Computed values

## In₂La₅Te₂ (Cmce)
r2SCAN+rVV10, from the optical spectrum results
Drude plasma frequency: 1.37 eV